Formula; Case; Functional; r_min(Co-Co) within the cluster [angstrom]; Distance to the nearest surface O atom [angstrom]; net Bader charge of the cluster [e]; μ_spin(cluster), Hirshfeld [μB]; Adhesion energy relative to the free cluster frozen in its supported geometry (positive = bound) [eV]
a 3-atom Co cluster on bare hexagonal La2O3(0001); lowest heaped or upright form; r2SCAN+rVV10; 2.19; 1.82; 0.09; 5.1; 3.37